DFT results

| compound | symmetry | case | theory | remark | result |
|---|---|---|---|---|---|
| diamond-cubic germanium | - | N_Ge, μ_tot(q = 0) = 1 μB, μ_tot(q = -1) = 0 μB, q = 0 in a metastable atomic configuration | HISS + one-dimensional multiphonon theory with HSE06 coupling | from an extrapolated curve; such values missed their lab check badly, and real capture can be far faster | direct MPE hole capture cross section at 300 K (initial charge -1) 5e-14 cm² |
| InGaZnO4 | P2/m | Se on O's site, with its cations ordered, on the O site with 2 Ga + 2 Zn neighbours at a mean 2.03 Å, net spin 1 μB at charge +3 and 0 μB at charge +2, in a metastable form at charge +3 | DD-r²SCAN + one-dimensional multiphonon theory with HSE06 coupling | one charge is never the lowest (negative U); the carrier changes its orbital on the way; the repulsion is overstated; such values missed their lab check badly, and real capture can be far faster | direct MPE hole capture cross section at 300 K (initial charge +2) 1.6e-21 cm² |
| wurtzite gallium nitride | P63mc, no. 186 | Sc_Ga-H_i associate, N↑ − N↓ equivalent to 1 μB at q = 0 and 0 μB at q = -1 | r²SCAN + one-dimensional multiphonon theory with HSE06 coupling | one charge is never the lowest (negative U); the pair isn't bound at some charges; such values missed their lab check badly, and real capture can be far faster | direct MPE electron capture cross section at 300 K (initial charge 0) 1.6e-14 cm² |
| β-silicon nitride | P63/m, no. 176 | S_N, at the N site with 3 Si neighbors (average distance 1.73 Å), spin moment 0 μB in the +1 charge state and 1 μB in the 0 charge state | HSE06 + one-dimensional multiphonon theory | one charge is never the lowest (negative U); one vibration describes it poorly; from an extrapolated curve; near or past the s-wave limit, so it only shows fast capture; such values missed their lab check badly, and real capture can be far faster | direct MPE electron capture cross section at 300 K (initial charge +1) 7.8e-14 cm²; direct MPE electron capture cross section at 150 K (initial charge +1) 9.7e-14 cm²; direct MPE electron capture cross section at 450 K (initial charge +1) 7.2e-14 cm²; nonradiative electron capture coefficient at 300 K, direct multiphonon emission, for a center initially in charge state +1 1.1e-06 cm³/s; local Arrhenius activation energy of the electron-capture cross-section σn at about 300 K, trap charge +1 before capture 0.00 eV |
| m-hafnium oxide | - | Au_i, N↑ − N↓ equivalent to 0 μB at q = +3 and 1 μB at q = +2 | HSE06 + one-dimensional multiphonon theory | one charge is never the lowest (negative U); the host also self-traps holes; the repulsion is overstated; such values missed their lab check badly, and real capture can be far faster | direct MPE hole capture cross section at 300 K (initial charge +2) 2.9e-22 cm²; direct MPE hole capture cross section at 150 K (initial charge +2) 3.1e-24 cm²; direct MPE hole capture cross section at 450 K (initial charge +2) 3.8e-21 cm²; direct multiphonon hole capture coefficient at 300 K for the defect in charge state +2 1.9e-15 cm³/s; Ea(σp) near 300 K, q = +2 before capture 0.17 eV |
| 4H-silicon carbide | - | Mo_Si, Si(k) site, total magnetization 1 μ_B (q = +1) and 2 μ_B (q = 0) | r²SCAN + one-dimensional multiphonon theory with HSE06 coupling | other routes probably dominate; such values missed their lab check badly, and real capture can be far faster | direct MPE electron capture cross section at 300 K (initial charge +1) 4.2e-22 cm² |
| c-silicon | - | Au_Si-F_i associate, N↑ − N↓ equivalent to 1 μB at q = +1 and 2 μB at q = 0 | DD-r²SCAN + one-dimensional multiphonon theory with HSE06 coupling | it has rearranged away from the named sites; the spin is unsure; from an extrapolated curve; other routes probably dominate; such values missed their lab check badly, and real capture can be far faster | direct MPE hole capture cross section at 300 K (initial charge 0) 2.8e-16 cm² |
| monoclinic gallium oxide | - | N_i, μ_tot(q = +2) = 1 μB, μ_tot(q = +1) = 2 μB, q = +2 in a metastable atomic configuration | HISS + one-dimensional multiphonon theory with HSE06 coupling | the host also self-traps holes; other routes probably dominate; the repulsion is overstated; such values missed their lab check badly, and real capture can be far faster | direct MPE hole capture cross section at 300 K (initial charge +1) 1.5e-20 cm² |
| alpha-Al2O3 | R-3c | Ir on Al's site, net spin 3 μB at charge +3 and 2 μB at charge +2 | HISS + one-dimensional multiphonon theory with HSE06 coupling | the repulsion is overstated; such values missed their lab check badly, and real capture can be far faster | direct MPE hole capture cross section at 300 K (initial charge +2) 6.8e-23 cm² |
| monoclinic zirconia | P21/c, no. 14 | Si_Zr, N↑ − N↓ equivalent to 1 μB at q = -1 and 0 μB at q = -2 | HISS + one-dimensional multiphonon theory with HSE06 coupling | a lower electronic state was found; such values missed their lab check badly, and real capture can be far faster | direct MPE electron capture cross section at 300 K (initial charge -1) 2.4e-17 cm² |
| α-quartz SiO2 | P3221 | Fe on Si's site, net spin 4 μB at charge 0 and 5 μB at charge -1, in a metastable form at charge -1 | HSE06 + one-dimensional multiphonon theory | from an extrapolated curve; other routes probably dominate; depends on where the coupling is taken; such values missed their lab check badly, and real capture can be far faster | direct MPE hole capture cross section at 300 K (initial charge -1) 3.4e-21 cm²; direct MPE hole capture cross section at 150 K (initial charge -1) 3.5e-21 cm²; direct MPE hole capture cross section at 450 K (initial charge -1) 4.6e-21 cm²; direct multiphonon hole capture coefficient at 300 K for the defect in charge state -1 1.9e-14 cm³/s; Ea(σp) near 300 K, q = -1 before capture 0.01 eV |